DFT results

## amorphous HfO2 on amorphous InGa3Zn2O8, Ga atom (bonded to 3 O at 1.82 to 1.86 Å and 1 N at 1.91 Å; bonded to the added N; 6.6 Å into the amorphous InGa3Zn2O8 from the interface) at an O vacancy with added N (charge 0; spin moment 1 μB; 6.4 Å into the amorphous InGa3Zn2O8 from the interface) in a stack
HSE06 ΔSCF results
remark: atoms' shifts narrowly missed their lab check; one small model of the interface; the mean of any spin-split line
core-level Ga 2p binding-energy shift (relative to the mean line inside the amorphous InGa3Zn2O8 without the defect): -0.20 eV

## amorphous In-Ga-Zn-O (In:Ga:Zn = 3:1:2), Ga atom (neighbours O at 1.82, 1.82, 1.85 and 1.88 Å; nearest metal In at 2.81 Å), quenched, defect-free, sample ID 2
LAK ΔSCF on r2SCAN geometries results
remark: not checked against measurements; a learned potential made the glass
core-level Ga 2p binding-energy shift (relative to its element's mean in the defect-free film): 0.11 eV

## amorphous In₃GaZn₂O₈ capped with amorphous HfO₂, Ga atom (bonded to 3 O at 1.85 to 1.98 Å and 1 Zn at 2.48 Å; 5.2 Å from the defect's centre; 1.1 Å into the amorphous In3GaZn2O8 from the interface) at an O vacancy with added H (charge +1; 0.4 Å into the amorphous HfO2 from the interface) in a stack
PBEsol ΔSCF on HSE06 geometries results
remark: atoms' shifts narrowly missed their lab check; one small model of the interface; atoms move off their sites; the passivant doesn't stay bonded at the defect
core-level Ga 2p binding-energy shift (relative to the same atom without the defect): -0.09 eV
initial-state part of the Ga 2p shift (relative to the same atom without the defect): 0.46 eV
final-state (screening) part of the Ga 2p shift (relative to the same atom without the defect): -0.55 eV

## low-density amorphous InGaZnO₄ (4.75 g/cm³), Ga atom (with a share of the trapped electrons; neighbours O at 1.82, 1.85 and 1.87 Å; nearest metal In at 2.62 Å; 1.87 Å from the defect) at an O vacancy (charge 0; the missing O was bonded to 2 In and 1 Ga; nearest metals Ga at 1.9 Å, In at 1.9 Å, In at 2.4 Å, Zn at 3.3 Å and Zn at 3.4 Å)
HSE06 ΔSCF on r2SCAN geometries results
remark: not checked against measurements; a learned potential made the glass; the structure isn't a minimum in HSE06
core-level Ga 2p binding-energy shift (relative to its element's mean in the defect-free film): -0.64 eV

## amorphous In-Ga-Zn-O (In:Ga:Zn = 2:1:1), Ga atom (with a share of the trapped electrons; neighbours O at 1.84, 1.96 and 2.04 Å; nearest metal In at 2.66 Å; 1.62 Å from the defect) at an O vacancy holding one H (charge -1; as H on metal; the missing O was bonded to 3 In and 1 Zn; nearest metals Ga at 1.6 Å, In at 1.7 Å, In at 2.4 Å, Zn at 3.0 Å and In at 3.6 Å)
HSE06 ΔSCF on r2SCAN geometries results
remark: not checked against measurements; a learned potential made the glass; metals trap two of the electrons, and in HSE06 such forms are almost never as stable as charge +1; without the cell's charged background, about 0.2 eV higher per unit of positive charge
core-level Ga 2p binding-energy shift (relative to its element's mean in the defect-free film): -0.33 eV

## zinc-blende GaAs (F-43m), Sn on Ga's site, charge +1, atom: Ga with 4 As at 2.44 to 2.47 Å, 4.1 Å from the defect
HSE06 ΔSCF on r2SCAN geometries results
remark: such values missed their lab check, which had only other elements; one k-point can split like atoms by about 0.3 eV
core-level Ga 2p binding-energy shift (relative to the perfect crystal): 0.27 eV

## gallium zinc oxide (amorphous, 1 Ga per 1 Zn), Ga atom (with a share of the trapped electrons; neighbours O at 1.83, 1.87 and 1.96 Å; nearest metal Ga at 2.48 Å; 2.41 Å from the defect) at an O vacancy holding one H (charge -1; as H on metal; the missing O was bonded to 2 Ga and 1 Zn; nearest metals Ga at 1.9 Å, Zn at 1.9 Å, Ga at 2.4 Å, Zn at 3.2 Å and Ga at 3.3 Å)
LAK ΔSCF on r2SCAN geometries results
remark: not checked against measurements; a learned potential made the glass; metals trap two of the electrons, and in HSE06 such forms are almost never as stable as charge +1; without the cell's charged background, about 0.2 eV higher per unit of positive charge
core-level Ga 2p binding-energy shift (relative to its element's mean in the defect-free film): -0.71 eV

## Al₂O₃/Al₀.₂₅Ga₀.₇₅N(0001) interface, Ga atom (bonded to 3 N at 1.97 to 2.01 Å; 1.9 Å from the defect's centre; 5.9 Å into the Al0.25Ga0.75N from the interface at the Ga face (0001) of Al0.25Ga0.75N) at an N vacancy (charge 0; spin moment 1 μB; 6.1 Å into the Al0.25Ga0.75N from the interface at the N face (000-1) of Al0.25Ga0.75N) in a stack
r2SCAN ΔSCF on HSE06 geometries results
remark: atoms' shifts narrowly missed their lab check; one small model of the interface; the glass has partly ordered; the mean of any spin-split line
core-level Ga 2p binding-energy shift (relative to the same atom without the defect): -0.47 eV

## amorphous In-Ga oxide (In:Ga = 1:1), Ga atom (neighbours O at 1.84, 1.85 and 1.85 Å; H at 1.61 Å; nearest metal Ga at 3.02 Å; 1.61 Å from the defect) at an O vacancy holding two H (charge 0; as two H on metals; the missing O was bonded to 2 In and 1 Ga; nearest metals Ga at 1.9 Å, In at 2.1 Å, In at 2.2 Å, Ga at 3.6 Å and In at 3.7 Å)
HSE06 ΔSCF on r2SCAN geometries results
remark: not checked against measurements; a learned potential made the glass
core-level Ga 2p binding-energy shift (relative to its element's mean in the defect-free film): -0.02 eV

## Ga₂O₃ in the amorphous phase, Ga atom (neighbours O at 1.88, 1.91, 1.94, 1.95 and 1.96 Å; nearest metal Ga at 2.83 Å; 2.47 Å from the defect) at interstitial H (charge +1; as a hydroxyl; nearest metals Ga at 2.4 Å, Ga at 2.5 Å, Ga at 3.0 Å, Ga at 3.3 Å and Ga at 3.4 Å)
LAK ΔSCF on r2SCAN geometries results
remark: not checked against measurements; a learned potential made the glass; without the cell's charged background, about 0.2 eV higher per unit of positive charge
core-level Ga 2p binding-energy shift (relative to its element's mean in the defect-free film): 0.38 eV

## amorphous In-Ga-Zn-O (In:Ga:Zn = 1:4:1), Ga atom (neighbours O at 1.86, 1.87 and 1.88 Å; H at 1.62 Å; nearest metal Ga at 3.01 Å; 1.62 Å from the defect) at an O vacancy holding one H (charge -1; as H on metal; the missing O was bonded to 3 Ga; nearest metals Ga at 1.8 Å, Ga at 2.2 Å, Ga at 2.4 Å, Ga at 2.8 Å and Zn at 3.2 Å)
LAK ΔSCF on r2SCAN geometries results
remark: not checked against measurements; a learned potential made the glass; it may ionize in a larger cell; metals trap two of the electrons, and in HSE06 such forms are almost never as stable as charge +1; without the cell's charged background, about 0.2 eV higher per unit of positive charge
core-level Ga 2p binding-energy shift (relative to its element's mean in the defect-free film): -0.13 eV

## amorphous In-Ga-Zn-O (In:Ga:Zn = 1:3:2), Ga atom (neighbours O at 1.85, 1.89, 1.97 and 2.20 Å; H at 1.71 Å; nearest metal Ga at 2.82 Å; 1.71 Å from the defect) at an O vacancy holding one H (charge +1; as H on metal; the missing O was bonded to 1 In, 1 Ga and 1 Zn; nearest metals Zn at 1.7 Å, Ga at 2.0 Å, In at 2.6 Å, Ga at 3.1 Å and Ga at 3.2 Å)
LAK ΔSCF on r2SCAN geometries results
remark: not checked against measurements; a learned potential made the glass; without the cell's charged background, about 0.2 eV higher per unit of positive charge
core-level Ga 2p binding-energy shift (relative to its element's mean in the defect-free film): 0.43 eV

## amorphous In-Ga-Zn-O (In:Ga:Zn = 1:1:2), Ga atom (neighbours O at 1.83, 1.85, 1.85 and 1.90 Å; nearest metal Ga at 3.02 Å), quenched, defect-free, sample ID 5
LAK ΔSCF on r2SCAN geometries results
remark: not checked against measurements; a learned potential made the glass
core-level Ga 2p binding-energy shift (relative to its element's mean in the defect-free film): 0.22 eV

## amorphous HfO2 on amorphous InGaZnO4, Ga atom (bonded to 3 O at 1.87 to 1.94 Å and 1 In at 2.70 Å; 1.7 Å from the defect's centre; 6.8 Å into the amorphous InGaZnO4 from the interface) at an O vacancy (charge 0; 5.2 Å into the amorphous InGaZnO4 from the interface) in a stack
HSE06 ΔSCF results
remark: atoms' shifts narrowly missed their lab check; one small model of the interface
core-level Ga 2p binding-energy shift (relative to the same atom without the defect): -0.50 eV

## amorphous In-Ga-Zn-O (In:Ga:Zn = 1:3:6), Ga atom (neighbours O at 1.89, 1.90, 1.94 and 2.08 Å; H at 1.64 Å; nearest metal Zn at 2.76 Å; 1.64 Å from the defect) at interstitial H (charge -1; as H on metal; nearest metals Ga at 1.6 Å, Zn at 1.9 Å, Ga at 2.5 Å, Zn at 3.2 Å and Zn at 3.5 Å)
HSE06 ΔSCF on r2SCAN geometries results
remark: not checked against measurements; a learned potential made the glass; usually not the lowest form at this charge; without the cell's charged background, about 0.2 eV higher per unit of positive charge
core-level Ga 2p binding-energy shift (relative to its element's mean in the defect-free film): -0.54 eV

## amorphous In-Ga-Zn-O (In:Ga:Zn = 2:2:1), Ga atom (with a share of the trapped electrons; neighbours O at 1.87, 1.89 and 1.90 Å; nearest metal In at 2.57 Å; 3.64 Å from the defect) at interstitial H (charge -1; as a hydroxyl; nearest metals Ga at 2.3 Å, In at 2.7 Å, Ga at 2.9 Å, In at 2.9 Å and Ga at 2.9 Å)
HSE06 ΔSCF on r2SCAN geometries results
remark: not checked against measurements; a learned potential made the glass; metals trap two of the electrons, and in HSE06 such forms are almost never as stable as charge +1; without the cell's charged background, about 0.2 eV higher per unit of positive charge
core-level Ga 2p binding-energy shift (relative to its element's mean in the defect-free film): -0.69 eV